Computed values

According to DFT (LDA), an antiparallel HfSe₂ homobilayer with the stacking sequence AbC AcB (at +4% biaxial strain, sites lettered from the bottom, anions in capitals) (remark: not checked against measurements) has a vertical distance between the nearest atomic planes of adjacent layers of 2.987 angstrom, a change in electrostatic potential from the bottom vacuum to the top vacuum of 63.3 mV, an interlayer shear phonon frequency with the layers treated as rigid of 11.7 1/cm, a wavenumber of the rigid-layer breathing mode of 28.0 1/cm and an avg. ESP at upper-layer atoms minus avg. ESP at lower-layer atoms of 50.4 mV.